Simulation summary

monoclinic ZrTiSe4 (P2/m, monoclinic) by r2SCAN+D3(BJ) -> frequency of the lowest Γ-point optical mode (negative values denote imaginary frequencies) -30.99 1/cm